DFT results

Crystal & Space group & Case & Functional & Result \\
\hline
K4Cu6O5 & P-62c & temperature: 300 & r²SCAN+U & c-axis lattice thermal conductivity at 300 K from the Boltzmann transport equation with r2SCAN+U 0.81 W m-1 K-1 \\
WTeI & F-43m & - & r²SCAN+rVV10 & volume per atom 27.0 Å³ per atom \\
Bi2Te3 & P63/mmc & - & HSE06 with spin-orbit coupling & HSE06 band gap including spin–orbit coupling 0.35 eV; signed inversion gap at the HSE06 level (positive if normal, negative if inverted) -0.40 eV; topological energy gap from the HSE06 hybrid functional 0.35 eV \\
HgHf2Zr3Ta2O16 & P1 & - & HSE06 & computed E_gap 4.17 eV \\
PdSi3P4 & Pmn21 & - & r2SCAN & magnetization M 0.00 μ_B/atom \\
columbite-type NiV2O6 & Pbcn & (010) surface & r²SCAN+U & ionization potential 8.04 eV \\
Ge4MoReN8 & Pmma & - & r2SCAN & enthalpy of formation -0.20 eV atom⁻¹ \\
TaVO5 & Cc & - & r²SCAN+U & enthalpy of formation -2.72 eV atom⁻¹ \\